First-principles data

C6H6 adlayer on the Si-terminated Mo5Si3(110) surface, 1.01 nm² cell
functional: r2SCAN+rVV10//rev-vdW-DF2
remark: not checked against measurements
average binding energy per adsorbate at 1.0 per nm², with negative meaning bound: -0.54 eV
average binding energy per adsorbate at 2.0 per nm², with negative meaning bound: -0.58 eV
average binding energy per adsorbate at 3.0 per nm², with negative meaning bound: -0.59 eV
average binding energy per adsorbate at 4.0 per nm², with negative meaning bound: -0.57 eV

disordered RuO2 layer on Ru(0001), with 3.8 OH per nm² (a model of ruthenium's native oxide), reaction Ru(tmm)(CO)3 → Ru(tmm)(CO)2* + CO (Ru(tmm)(CO)3 = tricarbonyl(trimethylenemethane)ruthenium) at a full inhibitor layer of acetic acid (bound by AcOH + OH* → C2H3O2* + H2O; 3.8 per nm²), less one molecule per cell,, 1.57 nm² cell, gas at 10 Pa
functional: transition-state theory on optB88-vdW//r2SCAN+rVV10
remark: not checked against measurements; from a constrained structure, not a true saddle; its electronic state is in doubt; one patch of a glass that a learned potential made; the reference layer relaxed to a lower form; the true top may be higher; with estimated vibrations
lg(r_net / s⁻¹) per site, competing pathways excluded, T = 150 °C: -7.9
lg(r_net / s⁻¹) per site, competing pathways excluded, T = 250 °C: -6.6
lg(r_net / s⁻¹) per site, competing pathways excluded, T = 350 °C: -5.7

RuAl [Pm-3m], free-standing 1.9 nm thick (110) film, 9 atomic layers, with 7.9 N atoms/nm² adsorbed in an ordered layer on the top face, 300 K, current along [001]
functional: PBEsol on rescaled r2SCAN geometries
remark: not checked against measurements; for the clean film: functionals differ widely on its moments
ballistic conductance ratio G/G_clean (same crystallographic direction): 0.859

clean (111) facet of Cu, reaction Hf(NMe2)4 → Hf(NMe2)3* + NMe2* (Hf(NMe2)4 = tetrakis(dimethylamido)hafnium) at a full inhibitor layer of 3-hexyne (bound by hexyne → C6H9* + ½ H2; 2.7 per nm²), 1.48 nm² cell
functional: rev-vdW-DF2//r2SCAN+rVV10
remark: not checked against measurements
ΔEr for forming the adsorbed products from the non-interacting reactants: 1.31 eV

amorphous In-Ga-Zn oxide (In:Ga:Zn = 1:1:2), In atom (bonded to 6 O; 3.59 Å from the defect) at interstitial H (charge -1; as H on metal; nearest metals Zn at 1.8 Å, In at 1.9 Å, Zn at 2.9 Å, Ga at 3.0 Å and Zn at 3.2 Å)
functional: DFT-r2SCAN
remark: such values missed their lab check, which had only other elements; a learned potential made the glass; usually not the lowest form at this charge
C_Q (e²qQ/h) of ¹¹⁵In: -123 MHz
electric field gradient asymmetry parameter: 0.38

α-cristobalite SiO2(101) slab terminated by 4.9 single Si–OH groups per nm² of surface, etch step (*NH)(*O)2SiF + H2O(g) → (*NH)(*O)SiF(OH) + *OH (H2O breaking the Si-O back bond; NH in place of one of the site's O neighbours), 1.63 nm² cell
functional: transition-state theory on RPBE//r2SCAN+rVV10
remark: r2SCAN+rVV10 missed its lab check on barriers; a higher saddle may lie on the way
log10 reaction rate (s⁻¹ per free site, from gas, 1 Torr, 25 °C): -24.4
log10 reaction rate (s⁻¹ per free site, from gas, 1 Torr, 250 °C): -13.2
log10 reaction rate (s⁻¹ per free site, from gas, 1 Torr, 600 °C): -7.2
log10 of the elementary-step rate constant in s⁻¹ from the adsorbed state at T = 25 °C: -18.7
log10 of the elementary-step rate constant in s⁻¹ from the adsorbed state at T = 250 °C: -5.7
log10 of the elementary-step rate constant in s⁻¹ from the adsorbed state at T = 600 °C: 1.2

monoclinic (P21/c) HfO2 with Cd on 9.38% of the cation sites and compensating vacancies on 4.69% of the O sites, stress-free, one quasi-random Hf29Cd3O61 cell
functional: r2SCAN+rVV10
mean BEC of Cd: 2.45 e
mean BEC of Hf: 5.07 e
mean BEC of O: -2.53 e

the aqueous conversion of [MoF2(OH)2(H2O)2] (distorted octahedral, triplet) to [MoOF2(H2O)3] (octahedral, singlet), balanced by liquid water
functional: ωB97M-V/SMD//B3LYP-D4 with no outer waters
remark: not checked against measurements
standard-state Gibbs free energy change (25 °C): 28.5 kJ mol⁻¹

BCl + F⁺ + 2e⁻ channel in the electron ionization of gas-phase BFCl
functional: ωB97M-V//ωB97X-D3(BJ)
remark: not checked against measurements
reaction threshold energy from thermochemistry at 0 K: 22.73 eV

scission of surface-bound Al(CH2CHCH2)(C2H5) into surface-bound Al(CH2CHCH2) and C2H5 on the Al/Rh termination of RhAl(110)
functional: harmonic transition-state theory on optB88-vdW//rev-vdW-DF2
remark: the same calculation in rev-vdW-DF2 missed its lab check on barriers; a bond is so stretched that an adsorbate may be little more than its pieces; the path may not begin at the reactant's pose
log10 of the forward rate constant in s⁻¹ at 200 °C: 5.2
log10 of the forward rate constant in s⁻¹ at 300 °C: 6.7
log10 of the forward rate constant in s⁻¹ at 400 °C: 7.7

Nb [Im-3m], free-standing 1.24 nm diameter [111] nanowire, 19 atoms per repeat
functional: DFT-r2SCAN
remark: magnetic here, unlike the bulk, perhaps spuriously; functionals differ widely on its moments
density of states at the Fermi level: 1.04 states/(eV atom)

gas-phase reaction BiH2(hmds) → BiH2 + hmds, hmds: bis(trimethylsilyl)amido
functional: a collision-limit estimate on ωB97M-V//PBE0-D3(BJ)
remark: not checked against measurements
log10 of an upper bound on the high-pressure rate constant in s⁻¹ at 200 °C: -6.5
log10 of an upper bound on the high-pressure rate constant in s⁻¹ at 300 °C: -2.0
log10 of an upper bound on the high-pressure rate constant in s⁻¹ at 400 °C: 1.1